Formula & Symmetry & System & Theory & Formation energy [eV] \\
\hline
ordered Zr0.5Ti1.5Ge & I4mm & neutral N_i defect, 30-atom cell, from the pure elements & PBEsol & -0.9 \\